DFT results

AgSc2AsSe2 in I-4m2, on the lattice of AgGa2AsSe2
functional: DFT-HSE06
theoretical bandgap: 1.43 eV

PtRhCu10 in C2/m
functional: SevenNet-l3i5 (machine-learned potential)
atomic volume: 12.4 A^3/atom

rhombohedral RhIr3Sr2 in R-3m, No. 166
functional: DFT-PBEsol
basal-plane ρλ: 12.24 10⁻¹⁶ Ω m²
ρ_0 × λ (∥ c): 16.55 10⁻¹⁶ Ω m²
Poisson's ratio (Voigt–Reuss–Hill average): 0.338
speed of sound (longitudinal, polycrystalline): 4.265 km s⁻¹
S-wave velocity of the polycrystalline material: 2.109 km s⁻¹
Debye temperature Θ_D from the average sound velocity: 266.3 K

trigonal Bi2Ag5Cs in P3m1, No. 156
functional: r2SCAN+SOC
remark: doubtful: it includes the strain energy of another functional's geometry
enthalpy of formation: 0.02 eV atom⁻¹

Ga2Al3P4As in Imm2, -2.4% biaxial strain in the (010) plane
functional: DFT (LDA)
atomic volume: 19.7 A^3/atom

rhombohedral Sn2CdMg2Te5 in R3m, No. 160
functional: DFT-r2SCAN
remark: without LO-TO splitting
highest optical phonon frequency at Γ: 256 cm^-1

Mg2ScPd3 in P4/mmm
functional: vdW-DF-cx
atomic volume: 16.3 A^3/atom

tetragonal Rh2FeTi3 in P4/mmm, No. 123
functional: r2SCAN+rVV10
atomic volume: 13.9 A^3/atom

wurtzite GaP in P63mc, No. 186
functional: DFT-PBEsol
lowest q = 0 optical phonon frequency ν_opt (minus sign if imaginary): 73.33 cm^-1

V4SiC2P in P-6m2
functional: DFT-r2SCAN
basal-plane resistivity due to electron-phonon scattering at 300 K: 35.14 μΩ·cm
300 K lattice-scattering resistivity along c: 25.09 μΩ·cm
EPC constant λ: 0.514
electronic MFP λ_e (T = 300 K): 4.044 nm

hexagonal Zr2S in P63/mmc, No. 194, -1.5% uniaxial strain along [0001]
functional: DFT-PBEsol
remark: without LO-TO splitting
highest optical phonon frequency at Γ: 338 cm^-1

orthorhombic Zn3Ca2Se4Te in Imm2, No. 44
functional: HSEsol+SOC
theoretical bandgap: 1.77 eV